{"compound": "SnHgTeSe", "space_group": "Cm", "method": "LDA", "computed band gap [eV]": 0.62}